Computed values

compound  space group  system  functional  electron affinity [eV]
La₃Au₃Bi₄ (1 1 0)  I-43d  LaAu-terminated, with Bi beneath, from the bulk band edges  r2SCAN+rVV10  3.53
La6MoO12  R-3  (21-31) surface, ending in O over O and 2 O, from the bulk band edges  DFT-HSE06  2.68
RbNaTiO₃ (0 1 0)  C2/c  Rb-terminated, with O beneath, from the bulk band edges  DFT-HSE06  -0.28
BaIrSbO₆ (10-10)  P312  Sb-terminated, with 2 O beneath, from the bulk band edges  DFT-r2SCAN  5.00